Calculated properties

Ta2NbMo3(110) surface in P4/mmm, tetragonal, 4.5-Å-thick slab
functional: HISS
electron work function: 4.62 eV